Simulation summary

1. OSG (SiCOH) with two methyl groups per three Si atoms (modeled as Si₂₇C₁₈O₄₅H₅₄), reaction Si-CH3 + HCl → Si-Cl + CH4 of one molecule with one Si-CH3 bond, lowest value found among bonds of this type: r2SCAN on r2SCAN+rVV10 geometries (remark: the same calculation in r2SCAN+rVV10 missed its lab check on reaction energies; the glass is a bond-switching model) reaction energy (relative to the gas-phase molecule and pristine glass, by-product in the gas phase, negative if exothermic) -1.15 eV
2. amorphous Al₂O₃ film on amorphous In₃GaZn₂O₈, O atom (bonded to 1 H at 0.98 Å, 1 Zn at 1.95 Å and 1 In at 2.15 Å; bonded to the added H; 1.5 Å into the amorphous In3GaZn2O8 from the interface) at an O vacancy with added 2 H (charge +3; spin moment 1 μB; 1.9 Å into the amorphous In3GaZn2O8 from the interface) in a stack: r2SCAN ΔSCF on HSE06 geometries (remark: atoms' shifts narrowly missed their lab check; one small model of the interface; the mean of any spin-split line; includes a wider rearrangement of the stack; the passivant doesn't stay bonded at the defect) ΔEB(O 1s) referenced to the average line position inside the a-In₃GaZn₂O₈ layer without the defect 1.85 eV
3. free-standing (001)-cut slab of Pbca TiO₂ (brookite) containing 6 layers of metal atoms, 7 adsorbed H₂O per face per 50 Å² surface unit cell, indices based on a 9.2 × 5.4 × 5.1 Å unit cell: r2SCAN on r2SCAN+rVV10 geometries (remark: not checked against measurements; some molecules are loosely bound and turn easily; sensitive to the arrangement of H) absolute value of the vacuum-level discontinuity across the film 0.01 eV
4. hydrogen-covered Si(001)-(2×1) surface, apart from the reaction site, with one carbon atom in the nearest equivalent top-layer site that has no bond to the reaction site, reaction Ge2H6(g) → GeH3* + GeH3* (dissociative adsorption) at the two atoms of one dimer (bare Si and bare Si), lateral cell area of 2.36 nm²: r2SCAN+rVV10 (remark: this method missed its lab check on barriers; a lower path may exist; other bonds change too; the product isn't quite the equation's) reverse reaction barrier 1.43 eV
5. beta-Ga₂O₃, (C_O–V_O) defect complex, charge -2, on the O site with 3 Ga at 1.84 to 1.94 Å and the O site with 4 Ga at 1.87 to 2.07 Å, atom: O with 4 Ga at 1.82 to 2.27 Å, 2.8 Å from the defect: PBEsol ΔSCF on r2SCAN geometries (remark: such values missed their lab check) O 1s binding energy shift with respect to the corresponding site in the pristine bulk -1.31 eV, O 1s XPS chemical shift vs. the mean of all oxygen sites in the defect-free crystal -1.20 eV
6. the reaction CCHC(C)O* + O* → CCC(C)O* + OH* on Mo(110): rev-vdW-DF2 d(C–H) at the transition state for the bond being cleaved 1.56 angstrom, H–O distance in the transition state, forming bond 1.17 angstrom, abs(ν_imag) at the TS, rigid slab 1334 cm^-1, Bader charge on the adsorbate in the transition state (net) -3.18 e, E_ZPE(TS) − E_ZPE(IS) -0.15 eV
7. amorphous In-Ga-Zn oxide (In:Ga:Zn = 1:2:1), O atom (neighbours Ga at 1.84 Å (which has 3 O), Zn at 1.91 Å (4 O), Zn at 1.92 Å (4 O); 3.19 Å from the defect) at an O vacancy (charge +1; the missing O was bonded to 1 In and 2 Ga; nearest metals Ga at 1.7 Å, In at 2.7 Å, Ga at 2.9 Å, Ga at 3.0 Å and Zn at 3.1 Å): HSE06 on r2SCAN geometries (remark: not checked against measurements; a learned potential made the glass; this form is never the stable one in HSE06) A_iso(¹⁷O) -45.9 MHz, oxygen-17 principal hyperfine parameter A of smallest magnitude -35.7 MHz, ¹⁷O hyperfine coupling Ayy (intermediate-magnitude principal value) -35.9 MHz, ¹⁷O hyperfine tensor eigenvalue of greatest magnitude -66.1 MHz
8. gaseous pyridazine: ωB97M-V//ωB97X-D3(BJ) vertical ionisation energy (VIE) 9.21 eV, first adiabatic ionization energy 8.61 eV
9. monoclinic HfO2 in P21/c, La on Hf's site next to interstitial H, charge +1, spin 1/2, about C1 symmetry: PBEsol on HSE06 geometries total hydrogen spin population 0.00 electrons, total hafnium spin population -0.01 electrons, total lanthanum spin population 0.03 electrons, total oxygen spin population 0.99 electrons
10. the gas-phase dissociation BF3(OH2) → BF2(OH2) + F: B2GP-PLYP-D3(BJ)//ωB97X-D3(BJ) (remark: not checked against measurements) energy required to break the bond at T = 0 K 7.33 eV
11. slab model of the orthorhombic Pca21 HfO₂ (100) surface (free-standing, 6 cation layers), polar axis along c, 1×2 supercell, clean surfaces, 2 Y substituting for Hf in the outermost cation layer, 1 O vacancy, both per 51 Å² supercell: r2SCAN+rVV10 (remark: not checked against measurements; the doped film is only metastable; the k-mesh can miss a band edge) IP (surface near the dopants) 6.48 eV, ionisation energy of the far face 7.67 eV, electron affinity of the surface near the dopants 2.24 eV, surface electron affinity on the side of the slab furthest from the dopant atoms 3.43 eV, calculated band gap (counting any surface states) 4.25 eV
12. the gas-phase dissociative electron attachment e⁻ + RuO2(OH) → RuO2 + OH⁻: ωB97M-V//ωB97X-D3(BJ) (remark: not checked against measurements) Eth (thermochemical, 0 K) 1.31 eV
13. α-cristobalite SiO₂(101) with 4.9 single Si-OH groups per nm², reaction O-HfCl2(OH)* + H2O → O-HfCl(OH)2* + HCl (co-reactant's ligand exchange; following O-H* + HfCl4 → O-HfCl3* + HCl and then O-HfCl3* + H2O → O-HfCl2(OH)* + HCl; the grafted Hf is bonded to one O and one OH of the surface), lateral cell area of 1.63 nm²: r2SCAN+rVV10 qB(reacting Hf, TS) 2.68 e, qB(reacting Cl, TS) -0.55 e, qB(reacting O, TS) -1.25 e, qB(reacting H, TS) 0.48 e
14. a free-standing (011) film of 8 cation layers cut from polar orthorhombic (Pca21) ZrO2, polar axis c, 1×2 cell, with 1 × (OH⁻ added on the positive face and H⁺ added on the negative face) per 76 Å² cell: r2SCAN+rVV10 (remark: not checked against measurements) average metal–oxygen bond distance for O bonded to 2 cations at the negatively poled surface 2.01 angstrom, mean Bader charge on O atoms coordinated to 2 cations on the negatively poled surface -1.29 e, average metal–oxygen bond distance for O bonded to 3 cations at the negatively poled surface 2.12 angstrom, mean Bader charge on O atoms coordinated to 3 cations on the negatively poled surface -1.31 e, ⟨d(M–OH)⟩ for OH bound to 1 cation on the P− face 1.95 angstrom, average Bader charge qB of OH attached to 1 cation on the negatively polarised face -0.64 e
15. amorphous form of InGaZnO₄, Zn atom (bonded to 5 O; 3.68 Å from the defect) at interstitial H (charge -1; as H on metal; nearest metals In at 1.9 Å, In at 2.2 Å, Ga at 2.6 Å, Ga at 2.6 Å and Zn at 2.8 Å): LAK on r2SCAN geometries (remark: such values missed their lab check; a learned potential made the glass; usually not the lowest form at this charge) nuclear quadrupole coupling constant C_Q of ⁶⁷Zn 43.6 MHz
16. amorphous Si₃N₄ surface with 4.3 F atoms and 4.3 NH groups per nm², reaction N-H* + SiMe3(NMe2) → N-SiMe3* + HNMe2 (SiMe3(NMe2) = (dimethylamino)trimethylsilane), slab cell with a surface area of 1.16 nm²: r2SCAN+rVV10 (remark: one patch of a glass that a learned potential made; the slab has a lower form) dTS(H–N) of the bond formed in the reaction 1.04 angstrom, dTS(Si–N) of the bond formed in the reaction 2.43 angstrom, dTS(N–H) of the bond cleaved in the reaction 1.86 angstrom, dTS(Si–N) of the bond cleaved in the reaction 1.91 angstrom, lower bound on the magnitude of the imaginary vibrational frequency at the transition state 89 cm^-1, zero-point energy correction to the transition-state energy relative to the separated reactants 0.12 eV